Compound & Space group & System & Theory & Remark & Result \\
\hline
GaBP2 & R3m & -4.5% biaxial strain in the (0001) plane, other dimensions held & PET-OMat-S+D3(BJ) (machine-learned potential) & without LO-TO splitting & highest optical phonon frequency at Γ 756 cm^-1 \\
CN2Ti3 & C2/c & - & PET-OMAD-S (machine-learned potential) & - & atomic volume 9.5 Å3/atom \\
ordered Sc0.25Al0.75N & Pm-3m & - & PBEsol & - & calculated VBM–CBM gap 2.00 eV \\
HfTi3O8 & Immm & - & PBEsol & without LO-TO splitting & highest optical phonon frequency at Γ 801 cm^-1 \\